First-principles data

r²SCAN gives Mg4BeGa6Al4Te20 (space group C2) an elastic shear modulus of 18 GPa and a tensile modulus of 46 GPa.